According to r2SCAN ΔSCF on r2SCAN+rVV10 geometries, a C atom (bonded to H and 2 C; one of 3 alike) of intact adsorbed pyridine on La<sub>2</sub>O<sub>3</sub>(0001) (hexagonal phase, clean surface) (adsorption density 0.83 nm⁻²) (remark: not checked against measurements) has an initial-state part of the C 1s shift (relative to C bonded to H and 2 C in gaseous pyridine, a mean over 3 such atoms) of 0.81 eV.
At the r2SCAN ΔSCF on r2SCAN+rVV10 geometries level, a C atom (bonded to H and 3 F) of intact adsorbed CHF3 on pristine monoclinic HfO<sub>2</sub>(001) (adsorption density 0.95 nm⁻²) (remark: not checked against measurements; the surface is metastable, as it has a lower form; a bond of the surface opens) shows an initial-state contribution to the C 1s XPS shift relative to C bonded to H and 3 F in the isolated CHF<sub>3</sub> molecule of 1.72 eV.